First-principles data

Within r2SCAN+rVV10, I/Si(100), coverage 5.1 I nm⁻², adsorbed on the clean p(2×2) buckled-dimer reconstruction (1.18 nm² cell) (remark: from a provisional projection) is found to have a mean ICOHP of the intact back bonds to Si before the modification (surface Si bonded to 1 I of the added atoms) of -5.59 eV and a mean ICOHP of the intact back bonds to Si after the modification (surface Si bonded to 1 I of the added atoms) of -5.23 eV.